Within r2SCAN+rVV10, alpha-germanium selenide (Pnma) is found to have a mean electron mass of 0.25 electron masses.
Within PBEsol, Hf2SnGeO8 (Immm) is found to have a mean electron mass of 0.34 electron masses.
Hf3GeO8 (Pmm2) was studied in BLYP, where its mean electron mass equals 0.47 electron masses.
Within LDA, HgZn5Te6 (Cm) (-3% biaxial strain in the (100) plane) is found to have a mean electron mass of 0.07 electron masses.
BST50 (Fm-3m) (under biaxial strain of +2.4% in the (001) plane, other dimensions fixed) was studied in PBEsol, where its mean electron mass equals 0.59 electron masses.
InGaO3 (Cm) (uniaxial strain ε = -0.8% along [001]) was studied in PBEsol, where its mean electron mass equals 0.18 electron masses.
Within PBE, lanthanum tantalate (P-4m2) (remark: doubtful) is found to have a mean electron mass of 0.86 electron masses.
Experimentally, SiO2 (amorphous) has an electron mass of 0.5 m_e (film, tunnelling effective mass, thermally grown thin oxide, Fowler-Nordheim tunnelling). silica (P6322) (under biaxial strain of +2.4% in the (0001) plane, other dimensions fixed) was studied in PBE, where its mean electron mass equals 0.57 electron masses.